| crystal | case | theory | remark | result |
|---|---|---|---|---|
| solid Fe2(C2H4OSe2)(CO)6 (C2H4OSe2 has SMILES [Se-]COC[Se-]) | molecular crystal, space group P21, 2 formula units per primitive cell, an ordered model of a disordered crystal | rev-vdW-DF2 | - | mean distance between bonded iron and carbon atoms 1.765 Å; mean distance between bonded iron and selenium atoms 2.383 Å; average Fe-Fe separation across bridges 2.563 Å; shortest intermolecular d(O···H) 2.47 Å; shortest intermolecular d(O···C) 3.16 Å; shortest intermolecular d(Se···H) 3.01 Å |
| Al<sub>2</sub>SiO<sub>5</sub>/GaN(0001) stack | Ga dangling bond (backed by three N) with added OH (charge 0; 0.2 Å into the amorphous Al2SiO5 from the interface at the Ga face (0001) of GaN; nearest its centre are O at 0.6 Å, H at 1.0 Å and Ga at 1.4 Å) in a stack | PBEsol on HSE06 geometries | atoms' shifts narrowly missed their lab check; one small model of the interface | initial-state Ga 2p XPS shift produced by the defect at a single atomic site 1.4 Å from its center 0.35 eV; initial-state N 1s XPS shift produced by the defect at a single atomic site 2.2 Å from its center 0.08 eV; initial-state Al 2p XPS shift produced by the defect at a single atomic site 2.6 Å from its center 0.39 eV; initial-state O 1s XPS shift produced by the defect at a single atomic site 2.7 Å from its center 0.07 eV; initial-state Ga 2p XPS shift produced by the defect at a single atomic site 2.8 Å from its center 0.05 eV; initial-state O 1s XPS shift produced by the defect at a single atomic site 2.8 Å from its center -0.13 eV |